Task: estimate the rev-vdW-DF2 result for the reaction Ru(CH2CHCHCH2)(PhEt)* → Ru(CH2CHCHCH)(PhEt)* + H* on Ru(0001) precovered with 0.6 PhEt per nm² (1.59 nm² cell, PhEt: ethylbenzene) (remark: this method missed its lab check on clean surfaces' barriers; it binds differently on the clean surface).
Answer: E_TS(covered) − E_TS(clean), both relative to the gas phase 0.46 eV

Task: estimate the RPBE//rev-vdW-DF2 result for the reaction Mo(N(CH3)2)4* → Mo(N(CH3)2)3* + N(CH3)2* on Mo(110) precovered with 11.4 O per nm² (periodic surface cell of 1.75 square nanometres) (remark: the layer has a lower arrangement that the search missed; the saddle has no imaginary mode on a rigid slab; the layer rearranges into a higher form than its reference, and a lower one may exist; getting through the layer probably has a higher barrier; it binds differently on the clean surface).
Answer: E_TS(covered) − E_TS(clean), both relative to the gas phase 2.29 eV